DFT results

ZrOs on top of c-BN(110) by r2SCAN with HSE06 band edges (remark: this method failed its lab check) -> electron Schottky barrier 2.65 eV, hole Schottky barrier 3.14 eV